YAu4 (space group C2/m), (100) surface, 10.0 Å film / rMS-RPBEl / electron work function: 4.36 eV
orthorhombic intermetallic La$_{2}$GaAl$_{5}$ (space group Amm2, orthorhombic), (010) face, 16.5 Å thick / HSE06 / calculated E$_{g}$: 0.00 eV
monoclinic potassium lanthanum titanium oxide KLaTi$_{2}$O$_{6}$ (space group C2/m, monoclinic), N$_{\mathrm{O}}$ (4-fold site), 1 in every 18 substituted / DD-r2SCANH / calculated energy of the lowest unoccupied state relative to the highest occupied state: 4.123 eV / total spin moment m$_{s}$ of the cell: 1 Bohr magnetons / largest on-site spin moment: 0.591 Bohr magnetons
palladium tantalum fluoride PdTaF$_{6}$, atomically thin sheet / vdW-DF3-opt1 / electron work function: 6.41 eV
tetragonal intermetallic Hf$_{5}$Zn$_{3}$ (space group P4/mmm, tetragonal), v$_{\mathrm{Hf}}^{×}$ (14-fold site), cell size N$_{atoms}$ = 32 / r2SCAN / density of states within about 0.4 eV of the Fermi energy: 0.663 states/eV per atom
monoclinic Li$_{3}$Lu$_{3}$Se$_{5}$S (space group Cm, monoclinic) / r2SCAN+rVV10 / V/N: 21.3 A^3/atom
cubic intermetallic CoFe (space group Pm-3m, cubic) / PBEsol / μ$_{orb}$ of the most magnetic element: 0.055 Bohr magnetons
monoclinic In$_{2}$Ga$_{2}$S$_{3}$Se$_{3}$ (space group C2, monoclinic), (100) face, 4.8 Å thick / PET-OMAD-S (machine-learned potential) / surface energy γ: 0.29 J m⁻²
MnP-type WP (space group Pnma), (010) surface, 4.8 Å film / r2SCAN+SOC / density of states within about 0.2 eV of the Fermi energy: 0.473 states/eV per atom
tetragonal intermetallic Rh$_{3}$CoAl$_{4}$ (space group P4/mmm, tetragonal), Ga$_{\mathrm{Al}}$ (8-fold site), 1 in every 16 substituted / HSE06 / density of states within about 0.4 eV of the Fermi energy: 0.167 states/eV per atom / spin polarisation of the electronic states near the Fermi level: 30.54 % / total spin moment m$_{s}$ of the cell: 3.999 Bohr magnetons / largest on-site spin moment: 1.373 Bohr magnetons
monoclinic YLu$_{7}$C$_{3}$N (space group Cm, monoclinic) / HSE12s / density of states within about 0.4 eV of the Fermi energy: 0.386 states/eV per atom
rhombohedral Ga$_{3}$Al$_{2}$P$_{3}$Sb$_{2}$ (space group R3m, rhombohedral), (11-20) face, 4.0 Å thick / HISS+SOC (remark: doubtful: this k-mesh is coarse for a metal) / IP: 6.05 eV
L12 Ni3Ge (space group Pm-3m), Be substituting for Ni, 1 in 24 / PBEsol / density of states within about 0.4 eV of the Fermi energy: 0.496 states/eV per atom
Sc5Ni2Bi (space group I4/mcm), neutral Bi vacancy, 32-atom cell, from the pure elements / r2SCAN / formation enthalpy: 3.01 eV
hexagonal barium gold germanide BaAuGe (space group P-6m2, hexagonal), (11-20) face, 8.9 Å thick / HSE06 / calculated E$_{g}$: 0.00 eV
CaV2O6 (space group C2/m), Pb substituting for V, 1 in 6 / PBEsol+U / total spin moment m$_{s}$ of the cell: 0.999 Bohr magnetons / largest on-site spin moment: 0.658 Bohr magnetons
chalcopyrite ZnSnAs2 (space group I-42d), Ca substituting for Zn, 1 in 8 / r2SCAN / substitutional energy: -0.56 eV
hexagonal zirconium zinc gallium carbide Zr$_{4}$ZnGaC$_{2}$ (space group P-6m2, hexagonal), Ta$_{\mathrm{Zr}}$ (site 1 of 2), 1 in every 16 substituted / PET-OMat-S (machine-learned potential) / substitutional energy: 0.15 eV
tetragonal intermetallic SrMg$_{4}$Ag$_{2}$ (space group P4$_{2}$/mnm, tetragonal), (001) face, 6.8 Å thick / SCAN+rVV10 (remark: doubtful) / density of states within about 0.2 eV of the Fermi energy: 0.491 states/eV per atom
Ge3N4 (space group I-43d) / r2SCAN / V/N: 11.3 A^3/atom
hexagonal intermetallic CaYPd$_{6}$ (space group P-6m2, hexagonal), v$_{\mathrm{Y}}^{×}$, 48-atom simulation cell, with respect to the elemental phases / PET-OMAD-S (machine-learned potential) / formation enthalpy: 5.61 eV
YFeF6 (space group Fm-3m) / PET-OMat-S (machine-learned potential) (remark: without LO-TO splitting) / maximum zone-center phonon frequency (no LO-TO splitting): 604 1/cm
cubic copper indium aluminum oxide CuInAl$_{4}$O$_{8}$ (space group F-43m, cubic), F$_{\mathrm{i}}^{×}$, 28-atom simulation cell, with respect to the elemental phases / LDA (remark: doubtful: it includes the strain energy of another functional's geometry) / formation enthalpy: -0.68 eV
tetragonal intermetallic Ti$_{4}$FeRh (space group P4/mmm, tetragonal), (110) face, 8.5 Å thick / HSE06 (remark: doubtful: it includes the strain energy of another functional's geometry) / surface energy γ: 2.34 J m⁻²